According to GGA-PBEsol, Al2CoRu [Fm-3m, No. 225] (remark: doubtful) has a density of states within about 0.4 eV of the Fermi energy of 0.496 states/eV per atom. According to r²SCAN, cadmium at the bismuth position (Cd(Bi)) in C15 Bi2Cs (sublattice concentration 1/16) (remark: doubtful) has a density of states within about 0.4 eV of the Fermi energy of 0.346 states/eV per atom. According to GGA-PBE, a neutral interstitial oxygen atom (O(i)) in hcp Ag [P6_3/mmc, No. 194] (36 atoms/cell) (remark: doubtful) has a density of states within about 0.4 eV of the Fermi energy of 0.288 states/eV per atom. At the DFT-LDA level, SnGe3 [P-4m2] shows a density of states within about 0.4 eV of the Fermi energy of 0.048 states/eV per atom. At the GGA-PBE level, a neutral nitrogen vacancy (V(N)) in HfN2Ta [P-6m2, No. 187] (36 atoms/cell) shows a density of states within about 0.4 eV of the Fermi energy of 0.365 states/eV per atom. At the MS2 level, B2 RuSi shows a density of states within about 0.4 eV of the Fermi energy of 0.134 states/eV per atom. At the DFT-LDA level, lead at the indium position (Pb(In)) (site 3 of 3) in CoIn8La2 [P4/mmm, No. 123] (Pb doping level: 6.25%) shows a density of states within about 0.4 eV of the Fermi energy of 0.478 states/eV per atom. At the revTPSS level, N2TaV [P-6m2, No. 187] (remark: doubtful: the average over energy may be far from the value at the Fermi level itself, and can even change the other way) shows a density of states within about 0.4 eV of the Fermi energy of 0.132 states/eV per atom. According to r²SCAN, Co3NV [P4/mmm, No. 123] has a density of states within about 0.4 eV of the Fermi energy of 0.870 states/eV per atom, a degree of spin polarisation around EF of 0.03 % and a maximum spin magnetic moment on a single atom of 1.734 μB. At the PW91 level, Ti substituting for Nb in Ta2NbC3 [C2/m] (1 in 5) shows a density of states within about 0.4 eV of the Fermi energy of 0.331 states/eV per atom. At the DFT-LDA level, Ga substituting for Si (site 1 of 2) in PtPdSi2 [Pmn21] (1 in 16) shows a density of states within about 0.4 eV of the Fermi energy of 0.250 states/eV per atom. According to revPBE+D3(BJ), ordered PbGe2.5Si2.5 [P3m1, No. 156] has a density of states within about 0.4 eV of the Fermi energy of 0.105 states/eV per atom. According to r2SCAN+D3(BJ), a neutral H interstitial in W3MoS4Te4 [Pm] (24-atom cell) has a density of states within about 0.4 eV of the Fermi energy of 0.258 states/eV per atom. At the r2SCAN+rVV10 level, bismuth at the tellurium position (Bi(Te)) (site 3 of 4) in ordered W0.5Mo0.5Te2 [P2_1/m, No. 11] (sublattice concentration 1/16) shows a density of states within about 0.4 eV of the Fermi energy of 0.326 states/eV per atom. According to GGA-PBE, Nb3Ru5TaTi [Pm, No. 6] (remark: doubtful: the average over energy may be far from the value at the Fermi level itself, and can even change the other way) has a density of states within about 0.4 eV of the Fermi energy of 0.659 states/eV per atom. At the LDA+U level, Ba2CoMnO6 [P-3m1, No. 164] shows a density of states within about 0.4 eV of the Fermi energy of 0.416 states/eV per atom, a degree of spin polarisation around EF of -60.14 % and a maximum spin magnetic moment on a single atom of 2.931 μB. At the GGA-PBE level, TaWC2 [Pmm2] shows a density of states within about 0.4 eV of the Fermi energy of 0.556 states/eV per atom. According to r²SCAN, Sb substituting for Si (next to 4 Ni, 1 Pd, 1 Pt and 4 Si) in PtPd2NiSi4 [P4mm] (under -2.4% of biaxial strain in the (001) plane, 25% Sb) has a density of states within about 0.4 eV of the Fermi energy of 0.396 states/eV per atom. At the r²SCAN level, Zn substituting for Co (6-fold site) in YCo5 [P6/mmm] (10% Zn) shows a density of states within about 0.4 eV of the Fermi energy of 0.893 states/eV per atom, a degree of spin polarisation around EF of -61.83 %, a net magnetic moment of the simulation cell (spin only) of 13.65 μB and a maximum spin magnetic moment on a single atom of 1.868 μB. According to GGA-PBEsol, a neutral aluminum vacancy (V(Al)) in AlCoNiRu [F-43m, No. 216] (32 atoms/cell) has a density of states within about 0.4 eV of the Fermi energy of 1.347 states/eV per atom, a degree of spin polarisation around EF of -13.38 %, a net magnetic moment of the simulation cell (spin only) of 12.85 μB and a maximum spin magnetic moment on a single atom of 1.057 μB. According to rSCAN, a neutral niobium vacancy (V(Nb)) in NbSe3TeW [P3m1, No. 156] (24 atoms/cell) has a density of states within about 0.4 eV of the Fermi energy of 0.346 states/eV per atom. At the GGA-PBE level, Ti [Cmcm] shows a density of states within about 0.4 eV of the Fermi energy of 1.186 states/eV per atom. According to GGA-PBEsol, FeCo2Ni [I-4m2] has a density of states within about 0.4 eV of the Fermi energy of 0.923 states/eV per atom, a degree of spin polarisation around EF of -51.46 % and a maximum spin magnetic moment on a single atom of 2.603 μB. According to GGA-PBEsol, a neutral S-on-Ta antisite in TaMoS3Se [P3m1] (24-atom cell) has a density of states within about 0.4 eV of the Fermi energy of 0.157 states/eV per atom. According to r²SCAN, Al substituting for Si (site 2 of 4) in PbSi2Ge3 [Cm] (25% Al) has a density of states within about 0.4 eV of the Fermi energy of 0.174 states/eV per atom. At the GGA-PBEsol level, germanium at the antimony position (Ge(Sb)) (site 5 of 5) in ordered Ga0.6In0.4Sb [R3m, No. 160] (Ge doping level: 20%) shows a density of states within about 0.4 eV of the Fermi energy of 0.249 states/eV per atom. According to r2SCAN+D3(BJ), nitrogen at the sulfur position (N(S)) (site 3 of 3) in MoS3TaTe [P3m1, No. 156] (sublattice concentration 1/12) (remark: doubtful) has a density of states within about 0.4 eV of the Fermi energy of 0.366 states/eV per atom. According to GGA-PBEsol, oxygen at the nitrogen position (O(N)) (site 3 of 3) in ordered Ta0.4Nb0.6N [P-6m2, No. 187] (O doping level: 6.67%) has a density of states within about 0.4 eV of the Fermi energy of 0.097 states/eV per atom. At the GGA-PBEsol level, indium at the silicon position (In(Si)) in NiSi2 [Immm, No. 71] (doped at 1 in 16, biaxially strained by +2% in the (110) plane) shows a density of states within about 0.4 eV of the Fermi energy of 0.281 states/eV per atom. According to r²SCAN, a neutral mercury vacancy (V(Hg)) in Hg2K [Imma, No. 74] (24 atoms/cell) has a density of states within about 0.4 eV of the Fermi energy of 0.442 states/eV per atom. At the rVV10 level, ordered ScGe2In0.5Ga0.5Te5 [P3m1, No. 156] shows a density of states within about 0.4 eV of the Fermi energy of 0.355 states/eV per atom. According to r²SCAN, Ni4Ti3 [R-3, No. 148] has a density of states within about 0.4 eV of the Fermi energy of 0.802 states/eV per atom.